Within PBEsol+DMFT, trigonal Ni₂LaMgSb₂ (space group P-3m1) is found to have a largest long-lived d-shell local moment in the paramagnetic state of 0.066 μB, a largest instantaneous d-shell magnetic moment of 0.912 μB and a QP mass enhancement of 1.216. tetragonal CoMo (space group P4/mmm) was studied in PBEsol+DMFT, where its largest long-lived d-shell local moment in the paramagnetic state equals 0.162 μB, its largest instantaneous d-shell magnetic moment equals 1.748 μB and its QP mass enhancement equals 1.333.